Computed values

crystal	symmetry	case	method	remark	result	observed
51R-SiC	R3m	+1% biaxial strain in the (0001) plane	DFT (PBEsol)	-	a-axis length 3.109 angstrom; length of lattice vector c 128.1 angstrom; ρ 3.166 g/cm^3; average nearest-neighbor distance ⟨d_NN⟩ 1.892 angstrom; d_min(Si–first shell) 1.890 angstrom; first-shell Si bond distance (max.) 1.901 angstrom	unstrained SiC (51R, R3m): a = 3.08, c = 129 Å, density = 3.218 g/cm³ (300 K)
AlNbO4	Cmmm	+3% uniaxial strain along [001]	SevenNet-l3i5 (machine-learned potential)	without LO-TO splitting	ω_max(Γ) 775 1/cm	-
Ti7TaSiC3	Cm	+4.5% shear strain between [001] and [010]	DFT (r2SCAN)	-	calculated bandgap 0.00 eV	-
HgMnSSe	R3m	-	DFT (r2SCAN)	-	magnetic moment per atom 0.00 μB/atom	-
AlBN2	No. 115	+2% (110) biaxial strain	DFT (PBEsol)	-	strain perpendicular to the (110) plane -1.944 %	-
ordered Ti0.5Hf0.5	No. 25	-	PET-MAD-S 1.6 (machine-learned potential)	-	average volume per atom 19.9 Å3/atom	-
ordered Ta0.4Nb0.6N	No. 187	-2.25% biaxial strain in (0001), no Poisson relaxation	DFT (r2SCAN)	-	calculated bandgap 0.00 eV	-
PbBi5	No. 189	under 6 GPa pressure	DFT (PBEsol)	-	a-axis length 5.933 angstrom; length of lattice vector c 5.436 angstrom; ρ 12.55 g/cm^3; average nearest-neighbor distance ⟨d_NN⟩ 3.361 angstrom	-